## reaction Rh(MeCp)(chd)* → Rh(cyclo[C(CH2)CHCHCHCH])(chd)* + H* on Rh(100), chd: 1,3-cyclohexadiene
optB88-vdW//rev-vdW-DF2 results
remark: the same calculation in rev-vdW-DF2 missed its lab check
energy of the transition state relative to the gas-phase reactant: -1.31 eV

## reaction Ru(C6H6)(tmm)* → Ru(cyclo[CCHCHCHCHCH])(tmm)* + H* on Ru(0001) precovered with 7.5 CO per nm², 1.59 nm² cell, tmm: trimethylenemethane
rev-vdW-DF2 results
remark: this method missed its lab check on clean surfaces' barriers; any barrier to entering the layer is left out
energy of the transition state relative to the gas-phase reactant: -1.00 eV

## the reaction (CH3)3CNH2* → CH3C(CH2)(CH3)NH2* + H* on Mo(110) precovered with 2.3 acac per nm², 1.75 nm² cell, acac: acetylacetonate
optB88-vdW//rev-vdW-DF2 results
remark: the same calculation in rev-vdW-DF2 missed its lab check on clean surfaces' barriers; the layer has a lower arrangement that the search missed; any barrier to entering the layer is left out
energy of the transition state relative to the gas-phase reactant: -0.16 eV

## *CH3OH → *CH2OH + *H on Ir(211) predosed with fluorine to 12.8 atoms nm⁻², A = 1.09 nm²
optB88-vdW//rev-vdW-DF2 results
remark: the same calculation in rev-vdW-DF2 missed its lab check on clean surfaces' barriers; any barrier to entering the layer is left out
energy of the transition state relative to the gas-phase reactant: -0.93 eV